Computed values

Compound, Space group, Case, Functional, Remark, Result
gaseous WF6(PMe3), -, name: hexafluoro(trimethylphosphine)tungsten, binary-encounter-Bethe (BEB) theory on G0W0 levels//ωB97X-D3(BJ), not checked against measurements, "rate coefficient for ionization by electron impact (Maxwell–Boltzmann distribution, k_BT_e = 2 eV) 1.7e-16 m³/s; rate coefficient for ionization by electron impact (Maxwell–Boltzmann distribution, k_BT_e = 3 eV) 2e-15 m³/s; rate coefficient for ionization by electron impact (Maxwell–Boltzmann distribution, k_BT_e = 5 eV) 1.8e-14 m³/s; rate coefficient for ionization by electron impact (Maxwell–Boltzmann distribution, k_BT_e = 10 eV) 1.2e-13 m³/s"
normal spinel magnesium aluminate, -, "potassium incorporated on the magnesium sublattice (KMg), growth conditions chosen to minimise the dopant's formation energy, chemical potentials of -2.39 eV (K) and -5.07 eV (Mg) referenced to the elements", r²SCAN with HSE06 band edges + a polaron self-interaction correction, not converged with the cell's size; not checked against measurements, defect formation energy at the valence band maximum (q = 0) 4.34 eV
gas-phase dissociation W(OMe)3 → W(OMe)2 + OCH3, -, -, CCSD(T)//ωB97X-D3(BJ), not checked against measurements; a ground state's spin is unsure, energy required to break the bond at T = 0 K 3.64 eV
gallium phosphide, -, "oxygen-zinc pair (OP–ZnGa), charge -1, spin 1/2, about Cs symmetry, nucleus: Ga with 3 P at 2.38 to 2.39 Å, with the most spin", DD-PBE0 on HSE06 geometries, this charge is never the stable one, N↑ − N↓ in the atom's Voronoi cell 0.350 electrons
baddeleyite (zirconia), -, "chlorine-fluorine pair (Cl_O–F_i), charge -1, spin 1/2, on the O site with 3 Zr at a mean 2.09 Å, about C1 symmetry, nucleus: Zr with 7 O at 2.05 to 2.28 Å, 5.63 Å from the atom with the most spin", DFT-HSE06, not checked against measurements, quadrupole interaction constant eQV_zz/h for zirconium-91 -23.7 MHz; asymmetry parameter of the electric-field-gradient (EFG) tensor 0.15
*CH3CH2CH2CH2 → *CH3CH2CHCH2 + *H over Rh(100), -, -, non-spin-polarized r²SCAN+rVV10//rev-vdW-DF2 in VASP, the same calculation in rev-vdW-DF2 missed its lab check; these minima needn't be the lowest, "Ea (forward, from the last local minimum before the TS) -0.006 eV; reverse barrier from the local minimum just after the transition state 0.667 eV"
zirconium diboride, P6/mmm, "bound Cl–vacancy pair, with the vacancy on the B site,, chlorine with 3 B and 6 Zr in its coordination shell", DFT-r2SCAN, "rough, from a coarse k-mesh", relaxation volume 10.3 Å^3
amorphous indium gallium zinc oxide with an atomic ratio of In:Ga:Zn = 5:1:6, -, "O atom (bonded to 3 In and 1 Zn; 2.94 Å from the defect) at interstitial H (charge -1; as H on metal; nearest metals Zn at 1.7 Å, In at 1.9 Å, Zn at 2.2 Å, Zn at 3.3 Å and Zn at 3.3 Å)", HSE06 on r²SCAN geometries, such values missed their lab check; a learned potential made the glass; usually not the lowest form at this charge, NQCC C_Q for ¹⁷O -1.89 MHz
gallium nitride, -, "phosphorus-beryllium pair (P_N–Be_i), charge +2, Cs symmetry, local vibrational mode: the 2nd highest of 6", PBEsol at r²SCAN's lattice, may lie within the host's longitudinal optical band, harmonic frequency ω 760 cm^-1
argutite (germanium dioxide), -, "manganese incorporated on the germanium sublattice (MnGe), charge 0, spin 3/2, about D2h symmetry, nucleus: Mn with 6 O at 1.88 to 1.91 Å, part of the defect and with the most spin", DFT-HSE06, "transition-metal guests' couplings missed their lab check; the orbital term is left out, and may be large", ⁵⁵Mn Fermi contact parameter -124 MHz; uniaxial hyperfine parameter b of manganese-55 (defined by A∥ = a + 2b) 5.38 MHz
OH⁻-induced rupture of the Si–F bond of Si(OH)3-F in aqueous media, -, "associative pathway, 6 additional explicit waters, etchant concentration 1 mol/L", LC-ωPBE-D3(BJ)/SMD//B3LYP-D4, this method missed its lab check; the change with temperature is unreliable, lg(k/s⁻¹) per bond from Eyring theory at 80 °C and c(etchant) = 1 mol/L 3.5
Al(CH3)3 adsorbed on Al-terminated γ-TiAl(110) precovered with 3.7 CH3CH(CH3)O per nm², -, 1.37 nm² cell, optB88-vdW//rev-vdW-DF2, "the search may have missed a lower arrangement of the layer; a rough estimate, and no saddle", "ΔE_pen of the molecule through the layer, relative to the free gas-phase molecule -0.04 eV"